Simulation summary

Compound, Space group, System, Functional, Remark, "Activation energy for V-vacancy-mediated diffusion at equilibrium under V-rich conditions, referenced to the most stable site [eV]", "Activation energy for V-vacancy-mediated diffusion at equilibrium under N-rich conditions, referenced to the most stable site [eV]"
VN, P-6m2, "dissolved Li, rich limits set by the pure elements or spontaneous vacancies, ignoring other compounds", r²SCAN, this method missed its lab check; this route is in doubt, 6.32, 3.61